Calculated properties

Formula & Space group & System & Method & Remark & Result \\
\hline
tungsten disilicide (WSi$_2$) & - & ledge along [3-31] on the (110)-oriented surface, C11b type, unreconstructed surface, single-layer step & RPBE on rescaled PBEsol geometries & not checked against measurements; fitted to a few narrow terraces & inverse-square step repulsion constant A (A/w² contribution to the step energy per length at separation w) 525 meV Å \\
Pb2ZrTiO6 & R3m & interstitial Fe & DD-RSH-CAM & a lower state may be missing; this method missed its lab check on levels & emission bandwidth at 300 K for hole capture by a center of charge +2 0.61 eV \\
vitreous InGaZnO$_4$ & - & reaction Zn-O + H2 → Zn-H + H-O of one molecule with one Zn-O bond, after reaction, typical Zn–O bond of 2.06 Å (attacked Zn: 5 O, leaving O: 2 Zn, 2 In at 84°, 115°, 138° to the bond) & r2SCAN+rVV10 & a learned potential made the glass; other bonds change too; reducing the cations instead may be far more favourable & leaving-group distance d(Zn–O_lg) at the attacked Zn 2.81 Å; Zn–H attack distance (target atom to the attacking atom of the molecule) 1.62 Å; interatomic distance between the reacting molecule's attacking H and the migrating H 1.28 Å; d(O_leaving–H_transferred) 1.00 Å \\
boron nitride (BN) & F-43m & Si dopant on a B site, charge 0, spin 1/2, about C3v symmetry, nucleus: Si with 4 N at 1.68 to 1.69 Å, part of the defect and with the most spin & HSE06 & this charge is never the stable one; the cell is far too small for this state; the isotropic part lacks core polarization & ²⁹Si HFC A$_{xx}$ (principal value of smallest magnitude) -3.20 MHz; intermediate-magnitude principal value of the ²⁹Si hyperfine tensor -3.20 MHz; silicon-29 hyperfine interaction along the principal axis of strongest coupling -16.8 MHz \\
zero-bias junction of FE Hf$_{0.5}$Zr$_{0.5}$O$_2$(001) (Pca2_1) with Ta-terminated TaN(111) on both sides & - & 8 cation planes thick, ordered alloy, rock-salt TaN strained to fit the film, abrupt single-domain model, polarization counted from cubic fluorite, with 1/2 H added for each outermost cation at its top interface, polarized toward the top interface, at the interface that the polarization points away from & r2SCAN+rVV10 & not checked against measurements; an electrode reconstructed & d$_{int}$ (last cation plane of the film to first plane of the electrode) 2.81 Å; buckling of the first electrode layer 0.18 Å; total Bader charge in the interface-side half of the electrode slab 4.98 e/nm²; average Bader charge of the film's outermost O atoms -1.35 e; maximum vertical offset Δz of the film's O from its outermost cations (positive toward the electrode) 1.60 Å \\
amorphous-phase Ga$_2$O$_3$ & - & Ga atom (bonded to 5 O at 1.88 to 2.02 Å), defect-free, melt-quenched sample 8 & HSE06 on r2SCAN geometries & such values missed their lab check; a learned potential made the glass; the sign means little, as η is near 1 & ⁷¹Ga quadrupolar coupling constant C_Q 12.9 MHz \\
ZB gallium arsenide & - & O dopant on an As site neighboring a Sn dopant on a Ga site, defect charge +1, electron spin 1/2, point symmetry close to C_3v & HSE06 & this charge is never the stable one & total arsenic spin population 0.38 electrons; total gallium spin population 0.12 electrons; total oxygen spin population 0.10 electrons; total tin spin population 0.39 electrons \\
the reaction RhO(MeCp)* → Rh(MeCp)* + O* on Rh(100) & - & - & rev-vdW-DF2 & this method missed its lab check; a bond is so stretched that an adsorbate may be little more than its pieces & barrier height from the adsorbed reactant to the transition state 0.34 eV \\
In-Ga-Zn oxide (amorphous, 1:1:2 metal atomic ratio) & - & O vacancy with one H 3.6 Å away (charge 0; as H on metal; the missing O was bonded to 1 In, 1 Ga and 2 Zn; the metals nearest to the vacant site are In at 2.0 Å, In at 2.0 Å, Zn at 2.1 Å, Ga at 2.6 Å and Zn at 3.3 Å) & LAK on r2SCAN geometries & not checked against measurements; a learned potential made the glass; it may ionize in a larger cell; this form is never the stable one in HSE06 & overall ESR hyperfine broadening from In, Ga and H nuclei (standard deviation σ) 247.0 mT; standard deviation of the full EPR spectrum due to In, Ga and H hyperfine splittings excluding the largest-contributing nucleus 140.2 mT; PR_spin (fraction of cell, ≈160 atoms) 0.079 \\
Si$_3$N$_4$ on polar Al$_{0.25}$Ga$_{0.75}$N surfaces & - & Al atom (bonded to 3 N at 1.89 to 1.95 Å; 1.8 Å from the defect's centre; 5.8 Å into the Al0.25Ga0.75N from the interface at the metal face (0001) of Al0.25Ga0.75N) at an N vacancy (charge 0; spin moment 1 μB; 5.8 Å into the Al0.25Ga0.75N from the interface at the N face (000-1) of Al0.25Ga0.75N) in a stack & HSE06 ΔSCF & atoms' shifts narrowly missed their lab check; one small model of the interface; the mean of any spin-split line; the frozen core made Al's shifts 12% off in test molecules & Al 2p chemical shift relative to the same atom in the absence of the defect -0.02 eV \\
amorphous In-Ga-Zn oxide (In:Ga:Zn = 1:3:6) & - & Zn atom (bonded to 4 O at 1.91 to 2.06 Å), defect-free, quenched sample 8 & HSE06 on r2SCAN geometries & such values missed their lab check; a learned potential made the glass & QCC C_Q for Zn-67 -22.7 MHz \\
a free-standing (101) film of 6 cation layers cut from tetragonal (P42/nmc) Hf0.5Zr0.5O2 & - & indexed on a 3.6 × 3.6 × 5.2 Å cell, Hf and Zr in alternate planes, bare, doped with 2 Sm for Hf and 1 O vacancy per 45 Å² cell, dopants in the outermost cation layer & PBEsol on r2SCAN+rVV10 geometries & not checked against measurements; the doped film is only metastable & E$_{sol}$(Sm), bixbyite Sm$_2$O$_3$ consumed, monoclinic HfO$_2$ released -0.978 eV per Sm; doping-induced shift of the dopant-side vacuum level relative to the far-side vacuum level -0.22 eV \\
aluminum nitride (AlN) & P6$_3$mc & substitutional Ti on the Al site at a mixed-type threading dislocation with b = a + c, slip vector 1/3⟨11-23⟩, slip plane (1-100), line sense [0001], minimum-energy core found, single defect in a cell 10.0 Å long along the line & r2SCAN & this method missed its lab check in Si; may not be converged with the cell's size & binding energy to the dislocation in charge state +1 (positive = attractive) 1.07 eV; binding energy to the dislocation in charge state 0 (positive = attractive) 1.66 eV; binding energy to the dislocation in charge state -1 (positive = attractive) 2.94 eV \\
Ta$_2$O$_5$ (amorphous, 4.7 surface OH per nm²) & - & O atom (in C8H20N2OTa; bonded to H and Ta) of the adsorbed product of the step O-Ta(NtBu)(NEt2)2* + H2O → O-Ta(NtBu)(NEt2)(OH)* + HNEt2 (earlier: Ta(NtBu)(NEt2)3 binds at O-H and loses NEt2 as HNEt2), areal coverage of 0.79 per square nanometer & r2SCAN on r2SCAN+rVV10 geometries & one small patch, and a learned potential made the glass; the surface is metastable, as it has a lower form; the product may have lower forms & ground-state QTAIM charge of O -1.24 e; Bader atomic charge q(O) in the core-hole final state, hole charge counted -0.73 e; ΔN$_{Bader}$ of the adsorbate (core-hole state minus ground state, overestimates charge transfer) 0.13 \\
CoAl & Pm-3m & randomly placed interstitial C atoms, 6.1 per 100 lattice sites, begun with parallel moments, atoms at rest, averaged over directions, two spin channels in parallel & r2SCAN + Kubo-Greenwood on PBEsol geometries & not checked against measurements; spin mixing could raise it; functionals differ widely on it; not fully relaxed; this functional tends to overestimate metals' moments & residual electrical resistivity 87.7 uOhm cm; specific residual resistivity of the defects ρ$_0$/c 14 μΩ cm per % of sites \\
fivefold-coordinated site on the α-AlF$_3$ (01-12) surface & - & ligand transfer F* + CCl4 → Cl* + CFCl3, which hands Cl to a top Al atom (originally bonded to 5 F), lateral cell area of 1.92 nm² & rev-vdW-DF2//r2SCAN+rVV10 & r2SCAN+rVV10 missed its lab check on barriers; the saddle may be that of another motion & E(TS) − E(adsorbed state) 0.63 eV; relative energy of the transition state, with the separated reactants as zero 0.12 eV; reverse barrier from an intermediate 0.24 eV \\
gaseous SbO2F & - & name: fluorodioxoantimony & binary-encounter-Bethe (BEB) theory on G0W0 levels//ωB97X-D3(BJ) & not checked against measurements & electron-impact total ionization cross section (TICS) at 200 eV 6.72 Å²; electron-impact total ionization cross section (TICS) at 500 eV 4.20 Å²; electron-impact total ionization cross section (TICS) at 1000 eV 2.61 Å² \\
4H-SiC & P63mc & S on C's site next to interstitial N, on the hexagonal site of C, net spin 0 μB at charge +1 and 1 μB at charge 0, in a metastable form at charge 0 & HISS & one charge is never the lowest (negative U) & mass-weighted lattice relaxation ΔQ between the +1 and 0 charge states 1.33 amu^½ Å; maximum atomic displacement between charge states +1 and 0 0.21 Å \\
oxygen-vacancy–nitrogen complex near the interface of an amorphous Al$_2$O$_3$ film on amorphous InGaZnO$_4$ & - & 1.6 Å from interface 2 on the amorphous InGaZnO$_4$ side & HSE06 & one site in one model; shallow levels aren't counted; includes a wider rearrangement of the stack; a more oxidized form may be more stable & stable charge state q at E$_F$ = E$_V$ (amorphous InGaZnO$_4$) 5 e \\
H-terminated Si$_{0.5}$Ge$_{0.5}$(100)-(2×1) with one H per dimer atom & - & etch step (*Ge)(*Si)GeF2 + HF(g) + H2O(g) → (*Ge)GeF3 + *SiH + H2O(g) (HF breaking the Ge-Si back bond, with H2O as the proton's relay; once the site has reacted with 1 HF), the Ge atom with initial neighbours F 1.75 Å, F 1.77 Å, Si 2.39 Å, Ge 2.43 Å, cleaving its 2.39 Å bond, 1.22 nm² slab cell & HSE06-D3(BJ)//r2SCAN+rVV10 & not checked against measurements; one random arrangement of the alloy & co-adsorption energy of the two reactant molecules (negative if bound) -0.91 eV; E(separated products) − E(separated reactants) -0.10 eV; final-state energy relative to the separated reactants (products still adsorbed) -0.29 eV; desorption energy E$_{des}$ of the volatile product 0.19 eV \\
indium phosphide (InP) & F-43m & PKA on the P sublattice, E$_{PKA}$ = 17.2 eV, one run, T = 0 K, 144 atoms, CN = 4 (In), initial velocity ≈3° off [110] and 33° off the PKA→bonded neighbor vector, impact parameter b = 0.2 Å to P 4.2 Å ahead & r2SCAN molecular dynamics & - & kinetic energy of the primary knock-on atom at 434.41 fs 0.16 eV; kinetic energy of the primary knock-on atom at 653.37 fs 0.30 eV; kinetic energy of the primary knock-on atom at 976.86 fs 0.09 eV \\
m-HfO$_2$(-111) chlorinated to 9.2 Cl per nm² & - & reaction Hf(CNCH3)* + CNCH3(g) → Hf(CNCH3)2* at a top Hf atom (originally bonded to 4 O and 3 Cl), lateral cell area of 1.31 nm² & rev-vdW-DF2//r2SCAN+rVV10 & not checked against measurements; a state may be metastable; includes the strain of a crowded layer; may include a rearrangement of the surface & energy change on ligand uptake -0.75 eV \\
anatase titanium dioxide & - & Al dopant on a Ti site neighboring a F dopant on an O site, charge +1, spin 1/2, about C1 symmetry, nucleus: Ti with 6 O at 1.84 to 2.07 Å, 2.07 Å from the atom with the most spin & r2SCAN on HSE06 geometries & a lower, rearranged state exists; in a test radical the isotropic part was over 25% off the all-electron value & A$_{iso}$(⁴⁷Ti) 5.00 MHz; dipolar hyperfine constant T for ⁴⁷Ti (A∥ = a$_{iso}$ + 2T) -0.25 MHz \\
a shorted capacitor of wurtzite Al0.67Sc0.33N (0001) between Pt(111) electrodes & - & 8 cation planes thick, ordered alloy with zigzag chains of the rarer cation, fcc Pt strained to fit the film, abrupt single-domain model, with Al in place of the metal of the electrode's first plane at its top interface, polarized toward the top interface & r2SCAN+rVV10 & not checked against measurements & mean out-of-plane polar cation–anion displacement δ$_z$ in the bulk crystal 0.50 Å \\
SiH$_2$Cl$_2$* → SiH$_2$Cl* + Cl* step on Si-terminated TaSi$_2$(10-12) at a N(CH$_3$)$_2$ precoverage of 3.9 nm⁻² & - & simulation cell of 1.53 nm² in the surface plane & rev-vdW-DF2 & this method missed its lab check on clean surfaces' barriers; the layer rearranges into a higher form than its reference, and a lower one may exist; further bonds break past the saddle & reverse activation barrier from the separately adsorbed products 1.18 eV; E$_{TS}$ relative to the gas-phase reactant 0.41 eV \\
the gas-phase ligand exchange SiH(N(CH3)2)3 + Al(CH3)3 → SiH(CH3)(N(CH3)2)2 + Al(N(CH3)2)(CH3)2 & - & - & ωB97M-V//ωB97X-D3(BJ) & - & Eckart tunneling coefficient of the highest-lying transition state at 100 °C 1; Eckart tunneling coefficient of the highest-lying transition state at 200 °C 1; Eckart tunneling coefficient of the highest-lying transition state at 300 °C 1; Eckart tunneling coefficient of the highest-lying transition state at 400 °C 1 \\
amorphous oxide of Ga and Zn in the atomic ratio 1:2 & - & Ga atom (neighbours O at 1.81, 1.84 and 1.94 Å; H at 1.58 Å; nearest metal Ga at 2.85 Å; 1.58 Å from the defect) at an O vacancy holding one H (charge -1; as H on metal; the missing O was bonded to 2 Ga and 1 Zn; nearest metals Zn at 1.8 Å, Ga at 1.9 Å, Ga at 2.1 Å, Zn at 2.7 Å and Ga at 3.4 Å) & r2SCAN & not checked against measurements; a learned potential made the glass; metals trap two of the electrons, and in HSE06 such forms are almost never as stable as charge +1; without the cell's charged background, about 0.2 eV higher per unit of positive charge; with the core hole its sign may differ & initial-state ΔBE(Ga 1s) vs. the Ga mean in the defect-free film 0.09 eV; initial-state Ga 1s core-level shift (CLS) from the same atom's binding energy in the pristine structure -0.11 eV \\
bilayer of one GaSe-type InTe layer on one polar α-In$_2$Se$_3$-type Ga$_2$Se$_3$ layer & - & √3×√3 on 2×2 cells, rotated by 30°, the polar layer strained to fit, the polar layer's dipole away from GaSe-type InTe, which lies on its sixfold side & HSE06 on r2SCAN+rVV10 geometries & not checked against measurements & valence band maximum relative to the vacuum above (at 0.38 of the way from Γ to M in the supercell's folded zone) -5.827 eV; projected weight of the highest-energy valence band state on layer 1 from the bottom 7 %; projected weight of the highest-energy valence band state on layer 2 from the bottom 93 %; lowest conduction band energy (at Γ of the folded supercell zone) minus the top vacuum energy -4.624 eV; layer-projected weight of the conduction band minimum (CBM) on layer 1 from the bottom 99 %; layer-projected weight of the conduction band minimum (CBM) on layer 2 from the bottom 1 % \\
scission of surface-bound SiH(CH$_3$)$_3$ into surface-bound SiH(CH$_3$)$_2$ and CH$_3$ on Ru(0001) predosed with F to 11.8 atoms/nm² & - & simulation cell of 1.02 nm² in the surface plane & RPBE//rev-vdW-DF2 & only an estimate, as no saddle converged; the clean surface's value is doubtful & TS energy shift, covered minus clean surface, gas-referenced 1.14 eV \\
amorphous In-Ga-Zn oxide (In:Ga:Zn = 5:1:6) & - & Zn atom (bonded to 4 O; 2.78 Å from the defect) at an O vacancy (charge +2; the missing O was bonded to 1 In and 2 Zn; nearest metals In at 2.2 Å, Zn at 2.7 Å, Zn at 2.8 Å, Zn at 2.8 Å and Zn at 3.0 Å) & r2SCAN & such values missed their lab check; a learned potential made the glass; includes a lasting rearrangement of the glass & QCC C_Q for Zn-67 -42.8 MHz; asymmetry parameter η of the electric field gradient tensor 0.47 \\
cubic indium oxide & - & Mg dopant on an In site neighboring a W dopant on an In site, charge +2, on the In site with 6 O at 2.18 Å and the In site with 6 O at 2.13 to 2.23 Å, atom: W with 6 O at 1.85 to 2.11 Å, part of the defect & HSE06 ΔSCF on r2SCAN geometries & such values missed their lab check, which had only other elements & W 4f core-level binding energy shift relative to substitutional W on the In site in charge state +3 -0.41 eV \\
gaseous Se(NH2)(NEt2)⁺ & - & doublet, cation of: amido(diethylamido)selenium & ωB97X-D3(BJ) & the ion is at best metastable & minimum Se–N distance between central atom and ligand 1.783 Å; maximum Se–N distance (central atom to ligand) 1.791 Å; angle N-Se-N 100 deg \\